r2SCAN+rVV10 predicts that a surface O atom (bonded to H and Zn, and to Zn of the adsorbate; 0.6 Å above the adsorbate-free surface's top heavy atom) beside the adsorbed product of the step O-H* + ZnEt2 → O-ZnEt* + C2H6 on hydroxylated wurtzite ZnO(0001) with a bridging OH density of 5.6 × 10¹⁴ cm⁻² (coverage 0.92 × 10¹⁴ cm⁻²) (remark: the slab has an unscreened polarization field; the product may have lower forms) has a bond length O-H of 0.96 Å, a bond length O-Zn of 1.98 Å and a bond length O-Zn (to the adsorbate) of 2.02 Å.
r2SCAN+rVV10 gives an O atom (in OH; bonded to H, and to Ir of the surface) of reacted EtCOOH (split into C3H5O (on Ir and O) and OH (on Ir)) on (111) surface of iridium with 25% of its fcc hollows occupied by oxygen in a 2×2 superstructure (coverage 0.98 × 10¹⁴ cm⁻²) (remark: other products may be lower) a bond length O-H of 0.97 Å, a bond length O-Ir (to the surface) of 1.97 Å and a height above the adsorbate-free surface's top heavy atom of 0.8 Å.
r2SCAN+rVV10 predicts that an O atom (in C6H20Hf2N3O3; bonded to H and Hf; accepting an H bond from O) of the adsorbed product of the step Hf-O-H* + Hf(NMe2)4 → Hf-O-Hf(NMe2)3* + HNMe2 (earlier: HfCl4 binds at O-H and loses Cl as HCl, then H2O replaces the grafted group's Cl with OH, releasing HCl (three times)) on α-cristobalite SiO$_2$(101) slab with single (Q3) silanols at a coverage of 4.9 nm⁻² (coverage 0.61 × 10¹⁴ cm⁻²) (remark: the product may have lower forms) has a bond length O-H of 0.96 Å, a bond length O-Hf of 1.98 Å, a hydrogen-bond length from H to its acceptor (accepted from O) of 1.79 Å and a height above the adsorbate-free surface's top heavy atom of 1.6 Å.
r2SCAN+rVV10 gives a surface O atom (bonded to H and 2 Al; donating an H bond to O; 2.5 Å below the adsorbate-free surface's top heavy atom) beside reacted SiHCl3 (split into Cl2H2OSi (with OH from the slab, with no bond to the surface) and Cl (on Al)) on amorphous Al2O3 with 7.2 OH per nm² (coverage 0.90 per nm²) (remark: one small patch, and a learned potential made the glass; the surface is metastable, as it has a lower form; other products may be lower) a bond length O-H of 1.01 Å, a shortest bond length O-Al of 1.77 Å, a longest bond length O-Al of 1.79 Å and a hydrogen-bond length from H to its acceptor (donated to O) of 1.66 Å.
r2SCAN+rVV10 gives a surface O atom (bonded to H, and to C of the adsorbate; donating an H bond to O; 0.5 Å above the adsorbate-free surface's top heavy atom) beside reacted CO2 (turned into CHO3 (with OH from the slab, on Hf)) on amorphous HfO$_2$ bearing 6.7 OH groups per square nanometer (coverage 0.84 × 10¹⁴ cm⁻²) (remark: one small patch, and a learned potential made the glass; other products may be lower) a bond length O-H of 1.01 Å, a bond length O-C (to the adsorbate) of 1.32 Å and a hydrogen-bond length from H to its acceptor (donated to O) of 1.59 Å.
r2SCAN+rVV10 gives a surface O atom (bonded to H and Si, and to Ta of the adsorbate; donating an H bond to O; 0.1 Å below the adsorbate-free surface's top heavy atom) beside intact adsorbed TaCl5 on Si(100)-(2×1) with one OH and one H coadsorbed on each dimer in a non-alternating arrangement along the row (coverage 0.85 × 10¹⁴ cm⁻²) a bond length O-H of 1.00 Å, a bond length O-Si of 1.74 Å, a bond length O-Ta (to the adsorbate) of 2.16 Å and a hydrogen-bond length from H to its acceptor (donated to O) of 1.73 Å.
r2SCAN+rVV10 gives a surface O atom (bonded to H and Ga, and to Mo of the adsorbate; 0.4 Å below the adsorbate-free surface's top heavy atom) beside the adsorbed product of the step O-H* + MoO2Cl2 → O-MoO2Cl* + HCl on amorphous InGaZnO$_4$ bearing 6.9 OH groups per square nanometer (coverage 0.86 × 10¹⁴ cm⁻²) (remark: one small patch, and a learned potential made the glass; the surface is metastable, as it has a lower form; the product may have lower forms) a bond length O-H of 0.96 Å, a bond length O-Ga of 1.85 Å and a bond length O-Mo (to the adsorbate) of 2.39 Å.
r2SCAN+rVV10 gives a surface O atom (bonded to H and 2 Zr, and to Hf of the adsorbate; 0.2 Å below the adsorbate-free surface's top heavy atom) beside the adsorbed product of the step O-HfCl3* + H2O → O-HfCl2(OH)* + HCl (earlier: HfCl4 binds at O-H and loses Cl as HCl) on hydroxylated monoclinic ZrO2(-111), with 4.5 bridging OH per nm² (coverage 0.75 per nm²) (remark: the product may have lower forms) a bond length O-H of 0.97 Å, a shortest bond length O-Zr of 2.30 Å, a longest bond length O-Zr of 2.43 Å and a bond length O-Hf (to the adsorbate) of 2.24 Å.
r2SCAN+rVV10 predicts that an O atom (bonded to H and C, and to Rh of the surface; donating an H bond to O) of intact adsorbed acetylacetone (enol) on bare Rh(111) slab (coverage 1.01 × 10¹⁴ cm⁻²) has a bond length O-H of 1.01 Å, a bond length O-C of 1.40 Å, a bond length O-Rh (to the surface) of 2.33 Å, a hydrogen-bond length from H to its acceptor (donated to O) of 1.62 Å and a height above the adsorbate-free surface's top heavy atom of 2.3 Å.